{"formula": "Ru(10-10) (clean surface)", "case": "H2 adsorbed, lateral cell area 0.92 nm², under 10 Pa of gas", "xc": "transition-state theory on rev-vdW-DF2//r2SCAN+rVV10", "remark": "this method missed its lab check on desorption; its electronic state is in doubt; r2SCAN+rVV10's magnetism here may be an artefact; the adsorbed molecule has a nearly broken bond", "log10 of the equilibrium fractional coverage of the molecular (non-dissociated) precursor state at 250 °C, ignoring its reactions": -4.1}
{"formula": "a-SiO2 with a surface OH coverage of 4.1 per nm²", "case": "H2O adsorbed on a full inhibitor layer of trimethoxy(propyl)silane (bound by Si(nPr)(OMe)3 + H* → SiC5H13O2* + CH4O; 2.8 per nm²), lateral cell area 1.45 nm², under 10 Pa of gas", "xc": "transition-state theory on HSE06-D3(BJ)//r2SCAN+rVV10", "remark": "r2SCAN+rVV10 missed its lab check on layers' densities and losses; one patch of a glass that a learned potential made; the slab has a lower form", "log10 of the equilibrium fractional coverage of the molecular (non-dissociated) precursor state at 250 °C, ignoring its reactions": -8.6}
{"formula": "a-Si3N4 with 4.3 NH2/nm² and 4.3 NH/nm²", "case": "tricarbonyl(trimethylenemethane)ruthenium adsorbed on a full inhibitor layer of benzotriazole (bound by benzotriazole + NH2* → C6H4N3* + NH3; 3.4 per nm²), lateral cell area 1.16 nm², under 10 Pa of gas", "xc": "transition-state theory on rev-vdW-DF2//r2SCAN+rVV10", "remark": "not checked against measurements; one patch of a glass that a learned potential made; the slab has a lower form; with estimated vibrations", "log10 of the equilibrium fractional coverage of the molecular (non-dissociated) precursor state at 250 °C, ignoring its reactions": -9.5}
{"formula": "W(110) (clean surface)", "case": "(cyclopentadienyl)tris(dimethylamido)hafnium adsorbed on a full inhibitor layer of benzaldehyde (bound by benzaldehyde → C7H5O* + ½ H2; 2.0 per nm²), less one molecule per cell,, lateral cell area 1.48 nm², under 10 Pa of gas", "xc": "transition-state theory on r2SCAN+rVV10", "remark": "not checked against measurements; with estimated vibrations", "log10 of the equilibrium fractional coverage of the molecular (non-dissociated) precursor state at 250 °C, ignoring its reactions": 0.0}
{"formula": "a-Al2O3 with a surface OH coverage of 7.2 per nm²", "case": "H2 adsorbed on a full inhibitor layer of benzotriazole (bound by benzotriazole + OH* → C6H4N3* + H2O; 3.6 per nm²), lateral cell area 1.11 nm², under 10 Pa of gas", "xc": "transition-state theory on optB88-vdW//r2SCAN+rVV10", "remark": "r2SCAN+rVV10 missed its lab check on layers' densities and losses; includes a surface proton's move; one patch of a glass that a learned potential made; the slab has a lower form", "log10 of the equilibrium fractional coverage of the molecular (non-dissociated) precursor state at 250 °C, ignoring its reactions": -7.9}
{"formula": "a-HfO2 with a surface OH coverage of 6.7 per nm²", "case": "N,N-dimethylaniline adsorbed, lateral cell area 1.19 nm², under 10 Pa of gas", "xc": "transition-state theory on r2SCAN+rVV10", "remark": "not checked against measurements; one patch of a glass that a learned potential made", "log10 of the equilibrium fractional coverage of the molecular (non-dissociated) precursor state at 250 °C, ignoring its reactions": -3.7}
{"formula": "Mo(110) (clean surface)", "case": "MoO2Cl2 adsorbed, lateral cell area 1.12 nm², under 10 Pa of gas", "xc": "transition-state theory on r2SCAN+rVV10", "remark": "a structure isn't fully relaxed; the adsorbed molecule has a nearly broken bond", "log10 of the equilibrium fractional coverage of the molecular (non-dissociated) precursor state at 250 °C, ignoring its reactions": 0.0}
{"formula": "pristine (100) surface of TiN", "case": "Mo(C6H6)2 adsorbed on a full inhibitor layer of acetic acid (bound by AcOH → C2H3O2* + ½ H2; 5.6 per nm²), less one molecule per cell,, lateral cell area 1.78 nm², under 10 Pa of gas", "xc": "transition-state theory on r2SCAN+rVV10", "remark": "not checked against measurements; a structure isn't fully relaxed; with estimated vibrations", "log10 of the equilibrium fractional coverage of the molecular (non-dissociated) precursor state at 250 °C, ignoring its reactions": -3.0}